Computed values

formula & space group & functional & bulk modulus [GPa] \\
\hline
AgMg2Sc & I4/mmm & DFT-r2SCAN & 59 \\